First-principles data

Re₂Al (space group I4/mmm, tetragonal), stoichiometric crystal; RPBE + transition-state theory with r2SCAN vibrations (remark: the same calculation in r2SCAN missed its lab check on diffusion in compounds; the path's top is no true saddle, so the barrier is a little low; a lower path may exist); Arrhenius activation energy at 300 °C of the net-transport (not tracer) diffusivity of Re (along c) 5.93 eV; log10 of the net-transport (not tracer) diffusivity of Re in cm²/s at 100 °C (along c) -79.1; log10 of the net-transport (not tracer) diffusivity of Re in cm²/s at 300 °C (along c) -51.1; log10 of the net-transport (not tracer) diffusivity of Re in cm²/s at 400 °C (along c) -43.4